Task: estimate the DFT-r2SCAN result for a sheet of SnSe (remark: doubtful: it relaxed to a cell whose proportions differ from the given one's by over 8%).
Answer: hole mass (harmonic mean over directions) 0.232 m_e

Task: estimate the DFT (LDA) result for PbCdSe2 (space group P3m1) (at 2 GPa).
Answer: hole mass (harmonic mean over directions) 0.909 m_e

Task: estimate the PBEsol+D3(BJ) result for orthorhombic copper(I) dicyanamide (CuC2N3) (space group #63) (remark: doubtful).
Answer: hole mass (harmonic mean over directions) 1.075 m_e

Task: estimate the rev-vdW-DF2 result for Ga4Al2P3As3 (space group Pm) (+2.4% uniaxial strain along [100]).
Answer: hole mass (harmonic mean over directions) 0.160 m_e

Q: What does DFT-r2SCAN give for rhombohedral ordered Ge0.25Sn0.75S1.75Se0.25 (space group #160) (remark: doubtful)?
A: The hole mass (harmonic mean over directions) is 0.823 m_e.

Q: What does DFT-r2SCAN give for BaAl2ZrO6 (space group P21/c) (+1.2% biaxial strain in the (001) plane)?
A: The hole mass (harmonic mean over directions) is 1.529 m_e, the energy relative to the unstrained cell is 2.044 meV/atom and the mean in-plane stress, positive in tension is 2.170 GPa.

Task: estimate the SCAN result for triclinic ordered NaSbTe0.5Se1.5 (space group #1) (remark: doubtful).
Answer: hole mass (harmonic mean over directions) 0.437 m_e

Task: estimate the DFT-PBEsol result for rhombohedral Zn4CdMg2O7 (space group #160) (-3% uniaxial strain along [0001]).
Answer: hole mass (harmonic mean over directions) 0.542 m_e, energy relative to the unstrained cell 6.121 meV/atom and uniaxial stress, positive in tension -4.970 GPa

Task: estimate the DFT-r2SCAN result for BaSr3S4 (space group P4/mmm).
Answer: hole mass (harmonic mean over directions) 0.580 m_e, shear modulus (Hill average) 31.88 GPa, Young's modulus (Hill average) 78.82 GPa, elastic constant C11 89.66 GPa and elastic constant C12 41.08 GPa

Q: What does DFT-r2SCAN give for rhombohedral TaAuCl6 (space group #148) (remark: doubtful)?
A: The hole mass (harmonic mean over directions) is 0.891 m_e.

Task: estimate the HSE06+D3 result for triclinic Ga2Si4O11 (space group #2) (on the lattice of Al2Si4O11) (remark: doubtful).
Answer: hole mass (harmonic mean over directions) 4.486 m_e

Q: What does vdW-DF2 give for F (space group R-3m) (at 4 GPa) (remark: doubtful)?
A: The hole mass (harmonic mean over directions) is 2.494 m_e.